DFT results

formula & symmetry & system & method & remark & result \\
\hline
a free-standing (101) film of 7 cation layers cut from non-polar orthorhombic (Pbcn) HfO2 & - & indexed on a 4.9 × 5.7 × 5.2 Å cell, bare & one-shot HSE06 on r2SCAN+rVV10 orbitals and geometries & not checked against measurements; the k-mesh can miss a band edge & electron affinity from the bulk band edge for the surface with the higher vacuum level 1.28 eV; electron affinity from the bulk CBM at the surface with the lower vacuum level 0.97 eV \\
the gas-phase reaction Hf(CH3O)3Cp + SiH3OH → Hf(OSiH3)(CH3O)3 + CpH & - & second reactant: a molecular model of a lone silanol, in its smallest model; surface modeled: silica & transition-state theory with Eckart tunneling on r2SCAN-D4//ωB97X-D3(BJ) & not checked against measurements & log10(k_∞/cm³ molecule⁻¹ s⁻¹) at 100 °C -18.7; log10(k_∞/cm³ molecule⁻¹ s⁻¹) at 200 °C -18.1; log10(k_∞/cm³ molecule⁻¹ s⁻¹) at 300 °C -17.6; log10(k_∞/cm³ molecule⁻¹ s⁻¹) at 400 °C -17.2 \\
an adlayer of OH on Al-terminated Al3Ti(110) & - & 1.4 nm² cell & rev-vdW-DF2 & not checked against measurements & mean energy of formation per adsorbate from H2O(g) and H2(g) at 0.7 per nm² -1.28 eV \\
In-Ga-Zn oxide (amorphous, 1:3:2 metal atomic ratio) & - & interstitial H (charge 0; as H on metal; nearest metals Zn at 1.8 Å, Ga at 1.9 Å, Ga at 2.8 Å, Ga at 2.8 Å and Zn at 3.1 Å) & DFT-r2SCAN & not checked against measurements; a learned potential made the glass; this form is never the stable one in HSE06 & standard deviation of the full EPR spectrum due to In, Ga and H hyperfine splittings 16.1 mT; square root of the second central moment of the full EPR spectrum due to In, Ga and H hyperfine interactions without the nucleus contributing most 8.9 mT; spin PR (fraction of the ~170-atom supercell) 0.037 \\
pristine cobalt (0001) substrate & - & surface Co atom (bonded to 2 H and 9 Co; 0.1 Å above the adsorbate-free surface's top heavy atom; one of 2 alike) beside reacted H2 (split into 2 × H (on Co)), coverage = 1.19/nm2 & PBEsol ΔSCF on r2SCAN+rVV10 geometries & its calibration, in a metal, may not carry over; other products may be lower; about the mean of a spin-split line & Co 2p3/2 BE (vs. E_F, one-point calibration to experiment) 778.17 eV \\
pseudomorphic Nb on bare ZrN(100) & - & 2 monolayers & r2SCAN+rVV10 & - & work function Φ 3.64 eV; nearest-neighbor distance from the first layer to substrate N 2.20 Å; q_Bader per atom (first layer) 0.13 e; abs(m_s) per atom in the topmost layer, Hirshfeld partitioning 0.00 μ_B; surface-layer d-band centre with respect to the Fermi level 0.83 eV \\
thermal ALD of Ru on Ru(0001) from Ru(cymene)(tmm), then O2, then H2 & - & doses: 10 Pa for 2 s then 100 Pa for 10 s then 100 Pa for 10 s, with 5 s purges, cymene: p-cymene, tmm: trimethylenemethane & a mean-field microkinetic model on optB88-vdW//rev-vdW-DF2 (worse than guessing on published processes) & this model missed its lab check; the model has no sink for the precursor's carbon, so any that stays limits growth; no growth of Ru, with solid RuO2 favoured; that may be false, as this functional puts deposition too far uphill & net Ru growth per cycle at 100 °C 0.00 atoms/nm² \\
clean c-TaN(100) with a distorted structure & - & C atom (bonded to 3 H and N; one of 4 alike) of intact adsorbed SiMe2(NMe2)2, coverage = 0.65/nm2 & RPBE ΔSCF on r2SCAN+rVV10 geometries & not checked against measurements; the thin slab distorts; the surface is metastable, as it has a lower form; partly dissociated, with a bond stretched by over 18%; the slab is probably too thin, so it may be 0.4 eV off; the hole is probably overscreened in this small cell & C 1s CLS (reference: C bonded to 3 H and N in gaseous BDMADMS, adsorbate-free surface WF added) -1.60 eV \\
gas-phase dissociation Zr(OEt)2 → Zr(OEt) + OEt & - & - & ωB97M-V//ωB97X-D3(BJ) & not checked against measurements; a ground state's spin is unsure; spin-contaminated; a structure keeps a stray imaginary mode & BDE(0 K) 4.83 eV \\
amorphous In-Zn oxide (In:Zn = 1:1) & - & In atom (bonded to 5 O and 1 H; to 6 O without the defect; 2.10 Å from the defect) at an O vacancy holding two H (charge 0; as two H on metals; the missing O was bonded to 2 In and 1 Zn; nearest metals Zn at 1.9 Å, In at 2.0 Å, In at 2.1 Å, In at 3.1 Å and In at 3.4 Å) & HSE06 on r2SCAN geometries & such values missed their lab check, which had only other elements; a learned potential made the glass; includes a lasting rearrangement of the glass; the sign means little, as η is near 1 & ¹¹⁵In quadrupolar coupling constant C_Q -334 MHz \\
Al & Fm-3m & Ru on Al's site & DFT-r2SCAN & the same calculation in PBEsol missed its lab check & elastic dipole P, with P_ij = P δ_ij (positive for expansion of the host) -4.5 eV \\
iridium (Ir) & Fm-3m, cubic & densely packed, square-faceted A step on the (111) facet, no reconstruction, monolayer-high, from the (223) vicinal surface with 11.0 Å wide terraces & DFT-PBEsol & - & relaxation-induced lowering of the step energy E_step per repeat unit along the edge 143 meV; additional missing neighbours per period along the step compared with the terraces (within 3.25 Å) 2; period along the step edge 2.71 Å; height difference between adjacent terraces 2.21 Å \\